First-principles data

- ZrNbO4 in R-3m, +2% uniaxial deformation along [0001], cell otherwise fixed: r2SCAN electronic density of states near the Fermi level (within about 0.2 eV) 1.080 states/eV per atom, E(ε) − E(0) 3.780 meV/atom, uniaxial tensile stress (negative in compression) 6.114 GPa
- FeIr4In3 in P4/mmm: r²SCAN+SOC electronic density of states near the Fermi level (within about 0.2 eV) 0.372 states/eV per atom, largest local magnetic moment (spin contribution) 3.429 μB, largest magnitude of the atomic orbital moment μ_L 0.091 μB
- TaNbW4Mo2 in P-4m2: r2SCAN electronic density of states near the Fermi level (within about 0.2 eV) 0.391 states/eV per atom
- TaCo in Pm-3m: r2SCAN (remark: not the ground state) electronic density of states near the Fermi level (within about 0.2 eV) 0.308 states/eV per atom, average electron speed at the Fermi level 4.731 10⁵ m/s, spin polarization near E_F 35.84 %, arithmetic mean of the Voigt and Reuss shear moduli 98.57 GPa, Young's modulus (Voigt–Reuss–Hill average) 257.3 GPa, C11 336.1 GPa
- δ-Al3Ni2, shear strain of +4.5% between the [1-100] and [11-20] directions: PBEsol electronic density of states near the Fermi level (within about 0.2 eV) 0.267 states/eV per atom, E(ε) − E(0) 7.065 meV/atom, τ_shear 3.742 GPa
- ordered Sn0.5Si0.5C in R3m: HSE06 electronic density of states near the Fermi level (within about 0.2 eV) 0.174 states/eV per atom
- Pt2In3 in P-3m1, -3% uniaxial deformation along [11-20], cell otherwise fixed: SOGGA electronic density of states near the Fermi level (within about 0.2 eV) 0.239 states/eV per atom
- CoNi4Al5 in P3m1: LDA electronic density of states near the Fermi level (within about 0.2 eV) 0.717 states/eV per atom, spin polarization near E_F -21.39 %, largest local magnetic moment (spin contribution) 0.909 μB
- Ti3Co2PtSi3 in Cm, uniaxial strain ∥ [001]: +1%: EV93 electronic density of states near the Fermi level (within about 0.2 eV) 0.700 states/eV per atom
- 4H-Ag in P6_3/mmc, shear strain of +3% between the [1-100] and [11-20] directions: r2SCAN electronic density of states near the Fermi level (within about 0.2 eV) 0.265 states/eV per atom, average electron speed at the Fermi level 14.42 10⁵ m/s, E(ε) − E(0) 0.716 meV/atom, τ_shear 0.800 GPa
- Cu7Si2 in P-3m1, at a pressure of 12 GPa: MS2 electronic density of states near the Fermi level (within about 0.2 eV) 0.225 states/eV per atom
- Ag2Ta2Se5S in Cm, +1% uniaxial strain along [010]: PBEsol electronic density of states near the Fermi level (within about 0.2 eV) 0.069 states/eV per atom, E(ε) − E(0) 0.545 meV/atom, uniaxial tensile stress (negative in compression) 1.105 GPa
- ZrNbF6 in Fm-3m, keeping the TiNbF6 lattice: SCAN (remark: doubtful: a missing or small moment may come from starting with too little spin, or none) electronic density of states near the Fermi level (within about 0.2 eV) 0.950 states/eV per atom
- La2ZnSb4 in P-4m2, keeping the Y2ZnSb4 lattice: WC electronic density of states near the Fermi level (within about 0.2 eV) 0.346 states/eV per atom
- Li3CoC4 in Immm: HSE06 electronic density of states near the Fermi level (within about 0.2 eV) 0.046 states/eV per atom, spin polarization near E_F -0.53 %, largest local magnetic moment (spin contribution) 0.499 μB
- BaAu5 in P6/mmm: r2SCAN (remark: doubtful) electronic density of states near the Fermi level (within about 0.2 eV) 0.396 states/eV per atom
- CuIrBr6 in C2/m, keeping the CuIrCl6 lattice: optPBE-vdW electronic density of states near the Fermi level (within about 0.2 eV) 0.778 states/eV per atom
- CeAu2P2 in I4/mmm: TM electronic density of states near the Fermi level (within about 0.2 eV) 0.887 states/eV per atom
- Zr2Co3NiSi4 in C222: BEEF-vdW electronic density of states near the Fermi level (within about 0.2 eV) 0.580 states/eV per atom, spin polarization near E_F -3.02 %, largest local magnetic moment (spin contribution) 0.166 μB
- Ba2WCuO6 in I4/mmm, (001) biaxial strain, ε_∥ = +2%, ε_⊥ = 0: BEEF-vdW electronic density of states near the Fermi level (within about 0.2 eV) 0.152 states/eV per atom, spin polarization near E_F -48.48 %, largest local magnetic moment (spin contribution) 0.605 μB
- ZrHf2S in Cmcm: optB88-vdW electronic density of states near the Fermi level (within about 0.2 eV) 0.552 states/eV per atom
- ZrNbGe2 in P-6m2, at a pressure of 5 GPa: HSE06 electronic density of states near the Fermi level (within about 0.2 eV) 0.378 states/eV per atom, average electron speed at the Fermi level 6.938 10⁵ m/s
- EuNiSi3 in I4mm, keeping the EuNiGe3 lattice: r2SCAN electronic density of states near the Fermi level (within about 0.2 eV) 0.560 states/eV per atom, spin polarization near E_F 44.59 %, largest local magnetic moment (spin contribution) 6.412 μB
- ordered Ta0.1Nb0.9 in P4/mmm, (001) biaxial strain, ε_∥ = +2%, ε_⊥ = 0: LDA (remark: doubtful: the k-mesh, or the interpolation on it, may be too coarse) electronic density of states near the Fermi level (within about 0.2 eV) 1.684 states/eV per atom